Simulation summary

compound, space group, case, functional, remark, surface energy γ [J/m2]
Ga₂InP₂Sb, Imm2, "(010) slab, film thickness 10.3 Å", DFT-r2SCAN, -, 0.7
RhLaP, I4₁md, "(110) slab, film thickness 5.8 Å", MS-PBEl, doubtful: it includes the strain energy of another functional's geometry, 1.1
CuAgBa₂, P2₁/m, "(010) slab, film thickness 6.9 Å", PET-OMAD-S (machine-learned potential), -, 0.4
Y6Au5Sn, Cmmm, "(010) surface, 15.2 Å film", PET-OMat-S (machine-learned potential), -, 0.9
Ga₂PdRu, P4/mmm, "(110) slab, film thickness 10.8 Å", PET-MAD-S 1.6 (machine-learned potential), -, 1.5
Cu4Zn4Al, I4/mmm, "(110) surface, 11.0 Å film", DFT-PBEsol, -, 1.5
MoW₂Ge₂Si₄, I4mm, "(110) slab, film thickness 6.9 Å", rev-vdW-DF2, doubtful: it includes the strain energy of another functional's geometry, 2.3
HgLiRbF₆, P312, "(11-20) slab, film thickness 5.4 Å", DFT-PBEsol, doubtful: the reference from which the result counts may be unsound, 0.2
Pd2Ag7, P-31m, "(10-10) surface, 4.3 Å film", DFT-HSE06, doubtful: it includes the strain energy of another functional's geometry, 1.1
In₅Sr, P6/mmm, "(10-10) slab, film thickness 13.4 Å", DFT (LDA), doubtful: it includes the strain energy of another functional's geometry, 0.9
CuRhYLa, F-43m, "(110) slab, film thickness 7.4 Å", DFT-HSE06, doubtful: it includes the strain energy of another functional's geometry, 0.9
AlPtCoIr, P4mm, "(110) slab, film thickness 5.9 Å", HISS, doubtful: it includes the strain energy of another functional's geometry, 2.2
Cs3H2F, I4/mmm, "(100) surface, 6.5 Å film", DFT (LDA), -, 0.4
AlB2-type Ga₂Ba, P6/mmm, "(11-20) slab, film thickness 13.1 Å", DFT-r2SCAN, -, 0.9
KFeMo2O8, P-3m1, "(10-10) surface, 14.8 Å film", DFT-PBEsol, -, 1.6
LaRbSe₂, R-3m, "(11-20) slab, film thickness 13.2 Å", r2SCAN+D3(BJ), -, 0.7